formula; symmetry; system; method; remark; result
Ga3HfPd4; R-3m; -; PET-OMAD-S (machine-learned potential); -; minimum optical phonon frequency ω_min at the Γ point (imaginary modes negative) 58.60 cm^-1
Cs2PbHgCl6; P4/mmm; P4/mmm order with 33% unlike pairs; r²SCAN0; doubtful: it includes the strain energy of another functional's geometry; configurational energy (Fm-3m ordering taken as zero) 0.898 meV/atom
Nb3Ni5Ti2; P4/mmm; -; r²SCAN+rVV10; -; density of states within about 0.2 eV of the Fermi energy 0.916 states/eV per atom
Hf3SSe3Te2; Cm; -; rev-vdW-DF2; -; density of states within about 0.2 eV of the Fermi energy 0.137 states/eV per atom
Mo4Nb3Ta; P4/mmm; -; MACE-MPA-0 (machine-learned potential); -; "elastic modulus C44 41.83 GPa; Hill-averaged Poisson ratio 0.370; polycrystalline longitudinal sound velocity 5.878 km s⁻¹; polycrystalline shear wave velocity 2.669 km s⁻¹; Debye temperature from elastic constants 348.9 K"
MnPtTe; R3m; [1-100] axis strained uniaxially by -1%; HSE06; -; largest on-site spin moment 4.420 μ_B
CuIO6Sr; P-31m; -; LDA; doubtful: it includes the strain energy of another functional's geometry; formation energy from the elements -1.0 eV atom⁻¹
C6H14Se5; C2; at 3 GPa; HSE06+D3; -; electron effective mass 0.84 m_e
Nb4P5; I4/m; -; MACE-MPA-0 (machine-learned potential); -; bulk modulus B 116 GPa
Al2As5In3; C2/m; -; PBEsol; -; atomic volume 21 Å3/atom
β-KrF2; P42/mnm; at 3 GPa; HSE06+D3; -; change in cell volume -15.34 %
S2Sm; P21/c; -; PBEsol; -; atomic volume 20 Å3/atom
Zr4Ni; Fmmm; on the lattice of Nb4Ni; PBEsol; -; density of states within about 0.2 eV of the Fermi energy 1.122 states/eV per atom
BaSr2FeO5; Immm; spins alternating (110) planes; WC; -; calculated band-gap energy 0.0 eV
ZnTiF6; Fm-3m; -; vdW-DF2; -; "shear modulus (VRH average) 30.76 GPa; E_VRH 82.01 GPa; elastic modulus C11 167.5 GPa; elastic modulus C12 38.89 GPa; elastic modulus C44 17.85 GPa"
Na2O4U; Cmmm; -; HSE06; without LO-TO splitting; maximum zone-center phonon frequency (no LO-TO splitting) 727 cm^-1